First-principles data

When titanium niobium antimonide (TiNbSb) (#129) is calculated with SCAN+rVV10, the average volume per atom is 18.4 Å³/atom.

We ran HISS on Mg3BeS2Te2 (#160) and found that its average volume per atom is 25.0 Å³/atom.